Calculated properties

formula	case	method	remark	result
thermal ALD of Ir on Ir(100) from Ir(cod)Cp, then N2H4	doses: 10 Pa for 2 s then 100 Pa for 10 s, with 5 s purges, cod: 1,5-cyclooctadiene	a mean-field microkinetic model on r²SCAN+rVV10//rev-vdW-DF2 (worse than guessing on published processes)	this model missed its lab check; the model has no sink for the precursor's carbon, so any that stays limits growth; self-limited growth	net Ir growth per cycle (400 °C) 0.87 atoms/nm²
surface step Al(C2H5)3Cl* + RuCl3* → Al(C2H5)2Cl* + Ru(C2H5)Cl3* on the Al/Ru-terminated (110) face of RuAl	-	harmonic transition-state theory on optB88-vdW//rev-vdW-DF2	the same calculation in rev-vdW-DF2 missed its lab check on barriers; a bond is so stretched that an adsorbate may be little more than its pieces; the barrier may be far too high, as the path may not begin at the reactant's lowest pose; no saddle, as the path falls straight to the products	log10 of the forward rate constant in s⁻¹ (200 °C, per site at unit coverages) 10.1; log10 of the forward rate constant in s⁻¹ (300 °C, per site at unit coverages) 10.4; log10 of the forward rate constant in s⁻¹ (400 °C, per site at unit coverages) 10.6